{"formula": "FeCoB", "sg": "Fmmm", "case": "+1.6% biaxial strain in the (100) plane", "xc": "PBEsol", "lattice constant a [Å]": 4.072, "lattice constant b [Å]": 7.051, "lattice constant c [Å]": 7.250, "density [g/cm³]": 8.015, "mean distance to the nearest neighbour [Å]": 2.110, "shortest distance from Co to its first shell of neighbours [Å]": 2.131}
{"formula": "Sn₃S₂Se₄", "case": "two-dimensional crystal, +1.6% biaxial strain in its plane", "xc": "PBEsol+SOC", "remark": "doubtful", "ionization energy [eV]": 6.09}
{"formula": "ordered CoSi₀.₅Ge₀.₅", "sg": "P4/mmm", "case": "-1% uniaxial strain along [110]", "xc": "r2SCAN", "magnetic moment [μB per atom]": 0.47}
{"formula": "AlW", "sg": "Cmm2", "xc": "PBE", "calculated band gap [eV]": 0.00}
{"formula": "TaMo₃S₇Te", "sg": "Cm", "case": "-1.5% biaxial strain in the (100) plane", "xc": "vdW-DF-cx", "remark": "doubtful", "density of states within about 0.4 eV of the Fermi level [states/eV per atom]": 0.280}
{"formula": "Janus SnSSe", "sg": "P3m1", "xc": "rev-vdW-DF2", "formation energy [eV per atom]": -0.37}
{"formula": "Zr₆PdZn", "sg": "Pm3̄", "xc": "PBEsol", "density of states within about 0.2 eV of the Fermi level [states/eV per atom]": 1.301}
{"formula": "theta-Al2O3", "sg": "C2/m", "case": "+4.5% shear strain between [010] and [100]", "xc": "LDA", "electron effective mass [electron masses]": 0.39}
{"formula": "B2 AgMg", "sg": "Pm-3m", "xc": "rSCAN", "density of states within about 0.2 eV of the Fermi level [states/eV per atom]": 0.277, "mean Fermi velocity [10⁵ m/s]": 13.33}
{"formula": "HfNb₂Mo₃N₆", "sg": "P3m1", "case": "-3% uniaxial strain along [1-100]", "xc": "PET-MAD-S 1.6 (machine-learned potential)", "energy relative to the unstrained cell [meV/atom]": 11.59, "uniaxial stress, positive in tension [GPa]": -11.96}
{"formula": "Pb3S2Te", "sg": "Cmcm", "xc": "LDA", "formation energy [eV per atom]": -0.48}
{"formula": "In3AlSb2Bi2", "sg": "Cm", "xc": "PET-OMat-S (machine-learned potential)", "formation energy [eV per atom]": -0.03}
{"formula": "CaHBr", "sg": "P4/nmm", "case": "-1% biaxial strain in the (001) plane", "xc": "SevenNet-l3i5+D3(BJ) (machine-learned potential)", "lowest optical phonon at the zone centre (negative if imaginary) [cm⁻¹]": 79.36}
{"formula": "Ni3C", "sg": "R-3c", "xc": "PBE", "volume [Å³ per atom]": 9.9}
{"formula": "VNbC₂", "sg": "P6̄m2", "case": "-1% biaxial strain in the (0001) plane", "xc": "PBE", "calculated band gap [eV]": 0.00}
{"formula": "ordered In₀.₇₅Ga₀.₂₅P", "sg": "P4̄m2", "case": "+1.6% biaxial strain in the (001) plane, other dimensions held", "xc": "PBE", "energy relative to the unstrained cell [meV/atom]": 5.246, "mean in-plane stress, positive in tension [GPa]": 2.087}
{"formula": "Fe₃Co₂Ni₇", "sg": "P4̄m2", "case": "+1.2% biaxial strain in the (001) plane", "xc": "PBEsol", "strain normal to the (001) plane [%]": -1.417}
{"formula": "KLaRu₂O₆", "sg": "Amm2", "case": "+4.5% biaxial strain in the (001) plane, other dimensions held", "xc": "PBE", "calculated band gap [eV]": 0.00}
{"formula": "WCrN2", "sg": "P3m1", "xc": "PBE", "density of states within about 0.2 eV of the Fermi level [states/eV per atom]": 0.461, "spin polarisation near the Fermi level [%]": 43.08, "largest spin moment on one atom [μB]": 1.660}
{"formula": "ordered In₀.₅Ga₀.₅As₀.₅Sb₀.₅", "sg": "Pmm2", "case": "+1.5% biaxial strain in the (010) plane, other dimensions held", "xc": "PBEsol+D3(BJ)", "energy relative to the unstrained cell [meV/atom]": 4.611, "mean in-plane stress, positive in tension [GPa]": 1.954}
{"formula": "TaNb3P4", "sg": "Pmm2", "xc": "PBEsol", "remark": "doubtful: the k-mesh, or the interpolation on it, may be too coarse", "density of states within about 0.2 eV of the Fermi level [states/eV per atom]": 0.110}
{"formula": "Cu₂FeSSe₂", "sg": "P3m1", "xc": "PBEsol", "magnetic moment [μB per atom]": 0.30}
{"formula": "ordered Sn₀.₅Ge₀.₅S", "sg": "R3̄m", "xc": "PBEsol", "volume [Å³ per atom]": 21.2}
{"formula": "Cr₂OTeBr₂", "sg": "Pmm2", "xc": "rev-vdW-DF2", "density [g/cm³]": 4.715, "mean distance to the nearest neighbour [Å]": 2.318, "lattice constant a [Å]": 3.256, "lattice constant b [Å]": 5.600, "lattice constant c [Å]": 7.870, "mean distance from the Te site to its 4 nearest neighbours [Å]": 2.766}
{"formula": "CrFe₄B₂Si", "sg": "I4/mcm", "case": "at 5 GPa", "xc": "PBEsol", "density of states within about 0.4 eV of the Fermi level [states/eV per atom]": 0.972, "spin polarisation near the Fermi level [%]": -14.57, "largest spin moment on one atom [μB]": 1.211}
{"formula": "1T-titanium diselenide", "sg": "P3̄m1", "case": "-2.4% biaxial strain in the (0001) plane", "xc": "LDA", "lowest optical phonon at the zone centre (negative if imaginary) [cm⁻¹]": 144.5}
{"formula": "ThCoGa₄", "sg": "Cmcm", "case": "-3% uniaxial strain along [001]", "xc": "PBEsol", "energy relative to the unstrained cell [meV/atom]": 5.563, "uniaxial stress, positive in tension [GPa]": -3.679}
{"formula": "Fe₂PtPd₃Ni₂", "sg": "Pmm2", "xc": "SevenNet-l3i5 (machine-learned potential)", "shear modulus (Hill average) [GPa]": 64.64, "Young's modulus (Hill average) [GPa]": 172.5}
{"formula": "1T-PtSe2", "sg": "P-3m1", "case": "+0.75% shear strain between [1-100] and [0001]", "xc": "r²SCAN+rVV10", "density of states within about 0.2 eV of the Fermi level [states/eV per atom]": 0.198}
{"formula": "Mg3Li2Au", "sg": "P-3m1", "xc": "PET-OMat-S (machine-learned potential)", "volume [Å³ per atom]": 18.3}
{"formula": "ordered WS₀.₅Se₁.₅", "sg": "P3̄m1", "xc": "PBE+D3(BJ)", "volume [Å³ per atom]": 19.2}
{"formula": "MgZn₅O₆", "sg": "R3", "case": "+1% biaxial strain in the (0001) plane", "xc": "MACE-MPA-0 (machine-learned potential)", "energy relative to the unstrained cell [meV/atom]": 1.590, "mean in-plane stress, positive in tension [GPa]": 2.021}